DFT results

| Formula | System | Method | Remark | Result |
|---|---|---|---|---|
| Si(100)-(2×1):H (one H per dimer atom) | reaction Si-H* + SiH2(NMe2)2 → Si-SiH2(NMe2)* + HNMe2 (ligand exchange on a hydrogen-ended surface), 1.18 nm² cell | r2SCAN+rVV10 | not checked against measurements | E(pre-reaction complex) − E(surface) − E(gas-phase reactant) -0.51 eV; overall reaction energy ΔE (isolated reactants → isolated products) 0.24 eV |
| hydroxylated α-cristobalite SiO2(101) with 4.9 single silanols per nm² | reaction O-Fe(C5H5)* + N2H4 → O-Fe(NHNH2)* + CpH (co-reactant's ligand exchange; following O-H* + FeCp2 → O-Fe(C5H5)* + CpH; the grafted Fe is bonded to one O and one OH of the surface), 1.63 nm² cell | ωB97M-V//r2SCAN+rVV10 | not checked against measurements | adsorption energy before reaction, E(adsorbed) − E(separated) -1.02 eV; reaction energy ΔE, separated reactants → separated products 0.77 eV; E_rxn at the most stable site found (separated products vs. separated reactants) 0.56 eV; reaction energy from separated reactants to adsorbed products, before desorption 0.23 eV; E_des of the gaseous product 0.54 eV |
| H-terminated Ge(001)-(2×1) | reaction Si(SiH3)4(g) + H* → Si(SiH3)3* + SiH4(g) (exchange with a surface group; the two bonds swap partners) at a surface Ge atom, 2.56 nm² cell | r2SCAN+rVV10 | not checked against measurements | adsorption energy before reaction, E(adsorbed) − E(separated) -0.53 eV; reaction energy ΔE, separated reactants → separated products -0.70 eV |
| InAs (110) surface, no adsorbates | etch step *InCl2 + Cl2(g) → *InCl2-Cl + Cl (on 1 As) (Cl2 splitting its Cl-Cl bond; once the site has reacted with 2 Cl2), 1.57 nm² cell | RPBE//r2SCAN+rVV10 | not checked against measurements | E_ads of the reactant prior to reaction (more negative = stronger binding) -0.14 eV; E(lowest product found) − E(separated reactants) for the same dissociation (product bonding may differ from the equation) -1.68 eV |
| adsorbate-free α-Al2O3(0001) surface | reaction Si2Cl6 → SiCl3* + SiCl3* (dissociative adsorption; SiCl3 = trichlorosilyl), 1.37 nm² cell | RPBE//r2SCAN+rVV10 | not checked against measurements | adsorption energy before reaction, E(adsorbed) − E(separated) 0.32 eV; product energy referenced to the separated reactants -1.18 eV |
| clean (2×1)-reconstructed Si0.5Ge0.5(001) under −2.0% epitaxial strain, matched to Si | reaction PH3(g) → PH2* + H* (dissociative adsorption; PH2 goes to the Si atom and H to the Ge atom) at the two atoms of one dimer (bare Si and bare Ge), 2.36 nm² cell | RPBE//r2SCAN+rVV10 | not checked against measurements; one random arrangement of the alloy | adsorption energy before reaction, E(adsorbed) − E(separated) -0.64 eV; product energy referenced to the separated reactants -1.11 eV |
| GaN(10-10) surface without adsorbates | reaction NH3(g) → NH2* + H* (dissociative adsorption; NH2 goes to the Sc atom and H to the N atom) at two bonded surface atoms (bare Sc and bare N), 1.32 nm² cell | HSE06-D3(BJ)//r2SCAN+rVV10 | not checked against measurements | adsorption energy before reaction, E(adsorbed) − E(separated) -1.62 eV; product energy referenced to the separated reactants -1.95 eV |
| hydroxylated wz-ZnO(0001) with 5.6 bridging OH per nm² | reaction O-InMe(dmp)* + H2O → O-In(OH)(dmp)* + CH4 (co-reactant's ligand exchange; following O-H* + InMe2(dmp) → O-InMe(dmp)* + CH4; the grafted In is bonded to one O and one OH of the surface; dmp = 3-dimethylaminopropyl), 1.08 nm² cell | RPBE//r2SCAN+rVV10 | not checked against measurements; the polar slab has an unscreened field; the reference surface relaxed to a lower form | adsorption energy before reaction, E(adsorbed) − E(separated) -0.40 eV; E_rxn at the most stable site found (separated products vs. separated reactants) -1.47 eV |